[DFT (r2SCAN)] Ca2ZrO4 (P21/c): mass per unit volume = 3.96 g cm⁻³, E_compound − E_competing phases = 49 meV per atom, cohesive energy E_c = 6.48 eV/atom
[r2SCAN+rVV10] Zr2SeS3 (P-3m1): V/N = 23.6 Å3/atom
[DFT (r2SCAN)] Na2CdSe2 (Ibam): total magnetic moment per atom = 0.00 μ_B/atom
[DFT (r2SCAN)] europium(II) thiocyanate (Eu(SCN)2) (C2/c): formation energy = -0.54 eV/atom
[DFT (r2SCAN)] Re5Ni (P-62m): bulk modulus B = 367 GPa
[DFT (r2SCAN)] CuFe2O2F4 (P21/c): calculated band-gap energy = 1.20 eV
[DFT (r2SCAN)] NbFeBe4 (Cmmm): V/N = 10.1 Å3/atom
[DFT (r2SCAN)] KNbSiO5 (P-3m1): V/N = 14.5 Å3/atom
[DFT (r2SCAN)] Rb2SeF6 (Fm-3m): mass per unit volume = 3.75 g cm⁻³
[DFT (r2SCAN)] double perovskite strontium gadolinium tantalate: calculated band-gap energy = 4.11 eV
[r2SCAN+U] Ca2VO4 (I41/acd): V/N = 11.9 Å3/atom
[hybrid DFT (HSE06)] CrSnF8 (Cmmm): calculated minimum direct band gap = 2.62 eV
[DFT (r2SCAN)] ScHf2Nb2N4 (R-3m): modulus of rigidity (G) = 99.3 GPa, Young's modulus E = 263 GPa
[PBEsol+DMFT at 600 K with a fixed double counting, paramagnetic] Sc2MnCo3 (R-3m), double counting: fixed, kelvin: 600: paramagnetic DMFT band gap = 0.0 eV, maximum persistent local magnetic moment along one axis in the paramagnetic state (DMFT) = 2.5 μB, maximum DMFT instantaneous local moment √⟨m_z²⟩ = 2.99 μB
[hybrid DFT (HSE06)] CaLa2Se4 (P4/mmm): calculated minimum direct band gap = 0.84 eV
[DFT (PBEsol)] LiAgS (Cmme): total magnetic moment per atom = 0.00 μ_B/atom
[DFT (r2SCAN)] U2Cr (P6/mmm), non-spin-polarized: modulus of rigidity (G) = 112 GPa, Young's modulus E = 283 GPa
[DFT (PBE)] LuY3O6 (R-3): total magnetic moment per atom = 0.00 μ_B/atom
[r2SCAN+U] NiCoCl4 (P2/m): formation energy = -1.00 eV/atom
[DFT (PBE)] ZnMn2FeF8 (Immm): formation energy = -2.21 eV/atom
[r2SCAN+U] Ni2GaOF5 (Pca21): mass per unit volume = 5.14 g cm⁻³, E_compound − E_competing phases = 17 meV per atom
[hybrid DFT (HSE06)] Mg(ClO4)2 (P-3): calculated minimum direct band gap = 8.16 eV
[DFT (r2SCAN)] FeNiB2 (Pmc21): V/N = 8.0 Å3/atom
[DFT (r2SCAN)] La2IrO6 (P21/c) (remark: the magnetic order is undecided): maximum atomic magnetic moment μ_max = 0.92 μB, magnetisation μ_0M = 0.24 T, abs((N_↑ − N_↓)/(N_↑ + N_↓)) at E_F = 75 %, energy change from FM to the most stable non-FM ordering = 2 meV per magnetic atom
[r2SCANh] barium antimonate (BaSb2O6) (P63/mcm): calculated band-gap energy = 4.62 eV
[DFT (PBE)] CuBS2 (P21/c): total magnetic moment per atom = 0.00 μ_B/atom
[hybrid DFT (HSE06)] Fe3GaS6 (P1): calculated band-gap energy = 1.99 eV
[DFT (r2SCAN)] CsPdAgAs2 (P21/m): V/N = 31.2 Å3/atom
[DFT (r2SCAN)] Mg2Ga2O5 (C2/m): bulk modulus B = 171 GPa
[DFT (r2SCAN)] AgGaSiTe4 (I-4): total magnetic moment per atom = 0.00 μ_B/atom
[r2SCAN+U] Co2PdF6 (P42/mnm): total magnetic moment per atom = 0.00 μ_B/atom
[r2SCAN+U] CuNi(SeO3)2 (P21/c): mass per unit volume = 5.55 g cm⁻³, E_compound − E_competing phases = 18 meV per atom